First-principles data

AuLi2P in Cmcm by HSEsol → theoretical band gap 0.00 eV
CrCuSrF7 in Imma by r2SCAN → largest atomic moment 2.39 μB, magnetisation 0.00 T, lead of parallel spins over the best other order -22 meV per magnetic atom
copper(I) perrhenate in I-4 by r2SCAN → density 3.80 g/cm³, cohesive energy 5.20 eV/atom; vs measured: CuReO4 (phase not stated): density = 5.7 g/cm³
MnLuCaGe2 in Cmcm by r2SCAN → largest atomic moment 3.80 μB, magnetisation 0.00 T, size of the spin polarisation at Fermi level 0.0 %, lead of parallel spins over the best other order -330 meV per magnetic atom
Na2GeN2 in I-42d by HSE06 → theoretical least direct gap 3.10 eV, density 3.89 g/cm³, energy above competing phases 57 meV/atom
ScSeI in Pmmn by r2SCAN+rVV10 → formation energy -1.74 eV/atom
CaLiP in Pnma by PBE → volume 19.1 Å³/atom
aluminum selenide in Cc by HSEsol → theoretical least direct gap 3.10 eV, density 3.97 g/cm³; vs measured: Al2Se3 (defect wurtzite, P63mc): band gap = 3.1 eV (300 K); Al2Se3 (α): density = 3.91 g/cm³